Simulation summary

- In6Bi [R-3]: r2SCAN meta-GGA Re(ε) at 633 nm -35, imaginary part of the dielectric function at 633 nm 21
- V2W3Al [C2/m]: r2SCAN meta-GGA reflectance dip wavelength 480 nm, reflectivity at the dip wavelength 52 %
- La4Rh3Si [Pmm2]: r2SCAN meta-GGA cell volume per atom 24 A^3/atom
- RbCON$_{4}$H [P$\bar{1}$, triclinic]: r2SCAN meta-GGA formation energy from the elements -0.4 eV per atom
- YSc2Rh4Zn [R-3m]: r2SCAN meta-GGA bare plasma frequency ω$_{pl}$ 4.48 eV, Fermi-surface rms average of v$_{F}$ 7.03 ×10⁵ m/s, figure of merit ρ$_{0λ}$ 17.6 ×10⁻¹⁶ Ω m², smallest intraband plasma frequency 4.45 eV, largest intraband plasma frequency 4.55 eV, product of bulk resistivity and mean free path (ρ$_{0λ}$) along the optimal axis 16.9 ×10⁻¹⁶ Ω m²
- Mg$_{2}$Ir$_{2}$Zn$_{3}$ [C2/m, monoclinic]: r2SCAN meta-GGA ε$_{2}$ at 3 eV excluding the intraband (Drude) term 11, ε$_{2}$ at 5 eV excluding the intraband (Drude) term 11
- Co5MnSe8 [F-43m]: r2SCAN meta-GGA electron occupation of the 3d subshell per cobalt atom 7.7, band center ε_3d − E$_{VBM}$ of occupied Co states -1.76 eV, electron occupation of the 3d subshell per manganese atom 5.4, band center ε_3d − E$_{VBM}$ of occupied Mn states -3.07 eV, electron occupation of the 4p subshell per selenium atom 4.6, band center ε_4p − E$_{VBM}$ of occupied Se states -3.57 eV
- LaRuSn3 [I4mm]: r2SCAN meta-GGA Bader partial charge averaged over La sites 1.52 e, Bader partial charge averaged over Ru sites -1.00 e, Bader partial charge averaged over Sn sites -0.17 e